Formula & System & Method & Remark & Core-level Mo 3d5/2 binding energy (from the Fermi level, calibrated to one measured line) [eV] & Core-level Mo 3d5/2 binding-energy shift (relative to the substrate's own line) [eV] \\
\hline
clean Mo(110) & surface Mo atom (bonded to H and 10 Mo, and to C of the adsorbate; 0.1 Å above the adsorbate-free surface's top heavy atom) beside reacted AlHMe2 (split into CH3Al (on Mo), H (on Mo) and CH3 (on Mo)), adsorption density 0.89 nm⁻² & PBEsol ΔSCF on r2SCAN+rVV10 geometries & its lab check passed, but had no case like this; other products may be lower & 227.79 & -0.10 \\